| formula | space group | case | functional | remark | distance from the Cl atom to its nearest neighbour, Se (charge +1) [Å] |
|---|---|---|---|---|---|
| rock-salt PbSe | Fm-3m | Cl_i | r²SCAN+rVV10 | the guest may have taken a host atom's site | 2.82 |